ordered In0.6Ga0.4As (space group C2); SevenNet-l3i5 (machine-learned potential); compression modulus: 52 GPa
W-Ni compound WNi7 (space group P-6m2); PET-OMat-S (machine-learned potential); compression modulus: 220 GPa